First-principles data

Formula, System, Method, Remark, Initial-state term of ΔE_B(Si 2p3/2) relative to the substrate line [eV]
"bare Si0.5Ge0.5(100), with buckled dimers (p(2×2))", "surface Si atom (bonded to Si and Ge, and to O of the adsorbate; 0.7 Å below the adsorbate-free surface's top heavy atom) beside adsorbed atomic O, coverage 0.82 per nm²", r2SCAN ΔSCF on r2SCAN+rVV10 geometries, one random arrangement of the alloy; a bond of the surface opens, 0.97